DFT results

[r2SCAN meta-GGA] β-Ga2O3 (C2/m) with As on 8.33% of the Ga sites (3.2×10²¹ cm⁻³), periodic array of neutral dopants, site beside 6 O, at the undoped r2SCAN lattice, site symmetry m (remark: not checked against measurements): mean nearest-neighbor distance of As = 2.117 Å, shortest nearest-neighbor distance of As = 1.928 Å, longest nearest-neighbor distance of As = 2.331 Å, displacement of As from the lattice site = 0.08 Å, mean nearest-neighbor distance of the replaced atom in the undoped host = 1.998 Å, mean linear lattice strain if the cell were freed = 0.934 %